Simulation summary

With r²SCAN+rVV10, we obtain for the reaction MoO2Cl2 → MoO2Cl* + Cl* at a full inhibitor layer of butylphosphonic acid (bound by BuPO3H2 → PC4H10O3* + ½ H2; 4.8 per nm²), less one molecule per cell, on clean (111) surface of platinum (1.67 nm² cell) (remark: an unconfirmed saddle; the reference layer relaxed to a lower form) a net Bader charge of the reacting Pt atom at the TS of 0.09 e, a net Bader charge of the reacting Mo atom at the TS of 2.56 e and a net Bader charge of the reacting Cl atom at the TS of -0.55 e.